Computed values

pyrochlore-type Sc2Si2O7, [001], [110] shear strain component = +2.25% by HSE03 → computed band gap Eg 5.3 eV
Pt4Ge (P-1) by PBEsol → average volume per atom 15 A^3/atom
Mo3Co2Ni (P-6m2) by vdW-DF-C09 → net magnetization 0.1 μB per atom
Hf2Ag2ZnF14 (C2/m), pressurized to 7.5 GPa by HSE06 → computed band gap Eg 1.0 eV
Nb6Co7 mu phase, pressurized to 20 GPa by vdW-DF2 → mean density of states in a window of roughly ±0.4 eV centred on EF 1.203 states/eV per atom, spin polarization near the Fermi level -0.53 %, largest single-site spin moment (m_max) 0.205 μB
Rb2CdPb (Cmcm) by r²SCAN → elastic Debye temperature θD 110.6 K
In5C3P (P63mc) by PBEsol → computed band gap Eg 0.0 eV
D03 Fe3Al, +1.5% strain along [110], no Poisson relaxation by PBEsol+SOC → net magnetization 1.5 μB per atom [expt.: unstrained Fe3Al (Fm-3m): saturation moment per atom = 1.3 μB]